First-principles data

formula, symmetry, system, theory, remark, result
Ti3N, P6_322, -, PBEsol+DMFT, -, maximum long-time d-shell magnetic moment in the paramagnetic phase 0.096 μ_B; maximum equal-time d-shell moment 1.597 μ_B; mass enhancement m*/m 1.222
ordered Ba0.25Sr0.5Ca0.25S, Cmmm, -, MS0, -, mean atomic volume 28.0 Å³/atom
HfOI2, R3m, -, HSE06+D3, -, lattice parameter a 3.682 Å; length of lattice vector c 24.51 Å; crystallographic density Dx 7.760 g/cm³; avg. NN distance rNN 2.602 Å; shortest center-to-vertex distance in the O coordination polyhedron 2.126 Å; distance from oxygen to the furthest atom in its first coordination sphere 2.126 Å
Ti5IrGa2, I4/mmm, -, MACE-MPA-0 (machine-learned potential), -, mean atomic volume 15.9 Å³/atom
CaCdAs, C2/m, -, HSE06, -, ⟨d⟩ from the Cd site to its 4 NNs 2.801 Å
ordered PtCoGe0.5Si1.5, Pm, [001]–[010] shear strain: +3.6%, r2SCAN+rVV10, -, average DOS within approximately ±0.2 eV of the Fermi level 0.203 states/eV per atom
LuAgO2, P6_3/mmc, -, PBEsol, -, elastic constant C33 296.6 GPa; elastic constant C44 10.07 GPa; Poisson's ratio (Voigt–Reuss–Hill average) 0.378
CuBiO2, Immm, -, SevenNet-0 (machine-learned potential), -, mean atomic volume 16.9 Å³/atom
C12H24N2Te2, P-1, -, HSE06+D3, -, crystallographic density Dx 1.862 g/cm³; avg. NN distance rNN 1.145 Å; lattice parameter a 4.815 Å; unit-cell edge length b 6.364 Å; length of lattice vector c 13.82 Å; average first-shell bond length around the Te site 2.051 Å
SrIn4As2, C2/m, -, HSE06, -, computed energy band gap 0.00 eV
quaternary Heusler MnRhCoSn, -, -, SOGGA11, -, mean atomic volume 15.1 Å³/atom
Nb2P, Pnma, -, AM05, doubtful: it includes the strain energy of another functional's geometry, E_form -0.90 eV per atom